Simulation summary

one CH4 molecule on free-standing graphene with a six-atom hole (one ring) whose 6 rim atoms each carry one H / rev-vdW-DF2 on r²SCAN+rVV10 geometries (remark: r2SCAN+rVV10 missed its lab check on the few such cases measured; partly strain, at r2SCAN+rVV10's lattice constant) / permeation transition-state energy relative to the gas phase: 2.70 eV / energy barrier Eb for crossing the membrane from the physisorption well: 2.85 eV